Computed values

Li<sub>3</sub>Ni<sub>2</sub>In<sub>3</sub> (I-42d); DFT-r2SCAN; calculated density: 6.48 g/cc; energy relative to competing phases: 38 meV per atom; cohesion energy: 2.91 eV/atom; DOS at E<sub>F</sub>: 0.37 per eV per atom
MnCr2S4 (C2/m); DFT-r2SCAN; calculated density: 3.91 g/cc; energy relative to competing phases: 32 meV per atom; cohesion energy: 4.22 eV/atom